With transition-state theory on optB88-vdW//r²SCAN+rVV10, we obtain for the reaction Hf(NMe2)4 → Hf(NMe2)3* + NMe2* (Hf(NMe2)4 = tetrakis(dimethylamido)hafnium) at a full inhibitor layer of hexamethyldisilazane (bound by SiMe3(NHSiMe3) → Si2C6H18N* + ½ H2; 2.0 per nm²) on clean W(110) (lateral cell area 1.48 nm², under 10 Pa of gas) (remark: not checked against measurements; from a constrained structure, not a true saddle; the final products' energy is unknown; the inhibitors move aside, over an unknown barrier; with estimated vibrations) a log10 of net reaction events per site per second at 150 °C, disregarding competing reactions of -38.0, a log10 of net reaction events per site per second at 250 °C, disregarding competing reactions of -32.1 and a log10 of net reaction events per site per second at 350 °C, disregarding competing reactions of -28.0. With transition-state theory on HSE06-D3(BJ)//r²SCAN+rVV10, we obtain for the reaction O-H* + MoO2Cl2 → O-MoO2Cl* + HCl at a full inhibitor layer of 2,2,6,6-tetramethyl-3,5-heptanedione (enol) (bound by Hthd + OH* → C11H19O2* + H2O; 1.4 per nm²) on a-SiO2 (4.1 OH/nm²) (lateral cell area 1.45 nm², under 10 Pa of gas) (remark: not checked against measurements; one patch of a glass that a learned potential made; the reference layer relaxed to a lower form; the slab has a lower form; with estimated vibrations) a log10 of net reaction events per site per second at 250 °C, disregarding competing reactions of -1.8, a log10 of net reaction events per site per second at 400 °C, disregarding competing reactions of -1.5 and a log10 of net reaction events per site per second at 550 °C, disregarding competing reactions of -1.3. Calculations on the reaction O-H* + HfCp(OMe)3 → O-Hf(C5H5)(OMe)2* + MeOH (HfCp(OMe)3 = (cyclopentadienyl)trimethoxohafnium) at a full inhibitor layer of bis(dimethylamino)dimethylsilane (bound by SiMe2(NMe2)2 + H* → SiC4H12N* + C2H7N; 1.7 per nm²) on a-HfO2 (6.7 OH/nm²) (lateral cell area 1.19 nm², under 10 Pa of gas) with transition-state theory on ωB97M-V//r²SCAN+rVV10 (remark: not checked against measurements; from a constrained structure, not a true saddle; includes a rearrangement of the surface; one patch of a glass that a learned potential made; the top may be a constrained point on the way into the layer; with estimated vibrations) yield a log10 of net reaction events per site per second at 150 °C, disregarding competing reactions of -5.5, a log10 of net reaction events per site per second at 250 °C, disregarding competing reactions of -6.0 and a log10 of net reaction events per site per second at 350 °C, disregarding competing reactions of -6.3. Calculations on the reaction Hf(OiPr)4 → C12H27HfO4* + H* (by C-H scission; Hf(OiPr)4 = tetraisopropoxohafnium) at a full inhibitor layer of (dimethylamino)trimethylsilane (bound by SiMe3(NMe2) → SiC5H14N* + ½ H2; 1.9 per nm²), less one molecule per cell, on clean Ru(0001) (lateral cell area 1.57 nm², under 10 Pa of gas) with transition-state theory on rev-vdW-DF2//r²SCAN+rVV10 (remark: not checked against measurements; assumes that the H is carried off; with estimated vibrations) yield a log10 of net reaction events per site per second at 150 °C, disregarding competing reactions of 3.3, a log10 of net reaction events per site per second at 250 °C, disregarding competing reactions of 3.6 and a log10 of net reaction events per site per second at 350 °C, disregarding competing reactions of 2.5. Calculations on the reaction RuO4 → RuO3* + O* at a full inhibitor layer of 3-hexyne (bound by hexyne → C6H9* + ½ H2; 2.7 per nm²), less one molecule per cell, on clean Cu(111) (lateral cell area 1.48 nm², under 10 Pa of gas) with transition-state theory on optB88-vdW//r²SCAN+rVV10 (remark: not checked against measurements; the product can fall back, so it assumes a further step that takes 1 s; with estimated vibrations) yield a log10 of net reaction events per site per second at 150 °C, disregarding competing reactions of 0.8, a log10 of net reaction events per site per second at 250 °C, disregarding competing reactions of 0.8 and a log10 of net reaction events per site per second at 350 °C, disregarding competing reactions of 0.8. Calculations on the reaction N-H* + MoO2(acac)2 → N-MoO2(acac)* + Hacac (MoO2(acac)2 = bis(acetylacetonato)dioxomolybdenum) at a full inhibitor layer of acetic acid (bound by AcOH + NH2* → C2H3O2* + NH3; 4.3 per nm²) on amorphous Si3N4 with 4.3 NH2 and 4.3 NH per 100 Å² of surface (lateral cell area 1.16 nm², under 10 Pa of gas) with transition-state theory on r²SCAN+rVV10 (remark: not checked against measurements; an unconfirmed saddle; its edge-sharing tetrahedra may be unusually reactive; one patch of a glass that a learned potential made; the slab has a lower form; with estimated vibrations) yield a log10 of net reaction events per site per second at 150 °C, disregarding competing reactions of -14.9, a log10 of net reaction events per site per second at 250 °C, disregarding competing reactions of -12.9 and a log10 of net reaction events per site per second at 350 °C, disregarding competing reactions of -11.5. Calculations on the reaction SiH3(NiPr2) → SiH2(NiPr2)* + H* (SiH3(NiPr2) = (diisopropylamino)silane) at a full inhibitor layer of aniline (bound by aniline → C6H6N* + ½ H2; 2.6 per nm²), less one molecule per cell, on clean Mo(110) (lateral cell area 1.54 nm², under 10 Pa of gas) with transition-state theory on rev-vdW-DF2//r²SCAN+rVV10 (remark: not checked against measurements; from a constrained structure, not a true saddle; other bonds change too; the true top may be higher; with estimated vibrations) yield a log10 of net reaction events per site per second at 150 °C, disregarding competing reactions of 4.3, a log10 of net reaction events per site per second at 250 °C, disregarding competing reactions of 4.3 and a log10 of net reaction events per site per second at 350 °C, disregarding competing reactions of 4.3. Calculations on the reaction MoCl5 → MoCl4* + Cl* at a full inhibitor layer of hexanethiol (bound by HexSH + OH* → C6H13S* + H2O; 4.5 per nm²), less one molecule per cell, on a-Al2O3 (7.2 OH/nm²) (lateral cell area 1.11 nm², under 10 Pa of gas) with transition-state theory on optB88-vdW//r²SCAN+rVV10 (remark: not checked against measurements; in the adsorbed product the ligand only bridges to the surface; one patch of a glass that a learned potential made; the product can fall back, so it assumes a further step that takes 1 s; the slab has a lower form; the top may be a constrained point on the way into the layer; with estimated vibrations) yield a log10 of net reaction events per site per second at 250 °C, disregarding competing reactions of -9.8, a log10 of net reaction events per site per second at 400 °C, disregarding competing reactions of -10.7 and a log10 of net reaction events per site per second at 550 °C, disregarding competing reactions of -11.2.